When trigonal Ce2O2Se (space group P-3m1) (at the lattice parameters of Ce2O2S) is calculated with HSE06, the magnetic moment is 0.4 μB per atom.